{"compound": "LaPtAl intermetallic", "space_group": "Pnma, No. 62", "system": "Ir replacing Pt, 1 out of 8", "method": "r2SCAN+SOC", "remark": "doubtful: it includes the strain energy of another functional's geometry", "substitution energy [eV]": 0.58}